Simulation summary

Task: estimate the DFT-r2SCAN result for ScInN2 (No. 25).
Answer: heat of formation -1.05 eV per atom